Computed values

GGA-PBEsol gives a neutral Fe vacancy (site 2 of 3) in Fe7Ir in I4/mmm (32-atom cell, Ir-rich) a formation enthalpy of 2.24 eV.
AM05 gives a (100) film of Zr2Ge (about 10 Å thick) a N(E) within ~0.2 eV of E_F of 1.077 states/eV per atom.
MACE-MPA-0 (machine-learned potential) gives the (010) face of monoclinic TaMo in C2/m, #12 (d_slab = 4.5 Å) a surface energy per unit area of 2.60 J/m2.
GGA-PBEsol predicts that Mo substituting for Sn in Ruddlesden-Popper Ba2SnO4 in I4/mmm (1 in 5) has a total spin magnetic moment of the cell of 2 μB and a maximum local spin moment of 1.106 μB.
SG4 predicts that Si_{C} in Ti2TlC MAX phase (1 in every 8 substituted) has a ΔE_sub of 2.80 eV.
HSE06 gives the (001) face of orthorhombic UWC2 in Pnma, #62 (d_slab = 16.5 Å) an electron work function of 5.05 eV.
HSE06 predicts that Ir_{Ru} in orthorhombic Ru2NiAg in Cmmm, #65 (1 in every 18 substituted) (remark: doubtful: the cells may differ in a second way, such as a distortion that only some of them made, so their differences needn't come from the stated change) has a ΔE_sub of -0.39 eV.
vdW-DF3-opt1 gives rhombohedral Y2InP in R-3m, #166 a N(E) within ~0.4 eV of E_F of 0.518 states/eV per atom.
EV93 gives YNiIn in P-62m (remark: doubtful) a N(E) within ~0.2 eV of E_F of 0.757 states/eV per atom.
N12 predicts that the (100) face of monoclinic CsCaMnCl6 in C2, #5 (d_slab = 13.8 Å) has a VBM depth below vacuum of 6.39 eV.
LAK gives CsHg2TlSe4 in I222 a strong optical absorption onset E_onset at 10 μm⁻¹ of 2.187 eV, an optical reflectivity at a wavelength of 589 nm of 28.92 %, an index of refraction at 589 nm of 3.305, a k (589 nm) of 0.260, an index of refraction at 193 nm of 1.728 and a k (193 nm) of 1.294.
r²SCAN predicts that Sb_{Te} (next to 3 Ga) in a sheet of In2Ga4Te3S3 (1 in every 9 substituted) has a calculated largest energy gap near the Fermi level of 1.430 eV and a calculated highest occupied to lowest unoccupied eigenvalue gap of 0.000 eV.
AM05 gives the (11-20) face of rhombohedral Cd3Hg2Se5 in R3m, #160 (d_slab = 8.6 Å) a conduction band minimum below the vacuum level of 4.17 eV.
HSE06 gives the (100) face of tetragonal CrSnO4 in I-4m2, #119 (d_slab = 3.8 Å) (remark: doubtful: it includes the strain energy of another functional's geometry) a surface energy per unit area of 0.67 J/m2.
LDA predicts that the (100) face of orthorhombic TiV2Mn in Immm, #71 (d_slab = 4.4 Å) (remark: doubtful) has an electron work function of 3.76 eV.
r²SCAN gives tetragonal Au2InAlTe4 in I-42m, #121 a density of 6.854 g/cm³, a mean nearest-neighbor separation of 2.700 Å, a length of lattice vector a of 6.312 Å, a lattice constant c of 12.72 Å and an avg. distance from Au to its 4 NNs of 2.731 Å.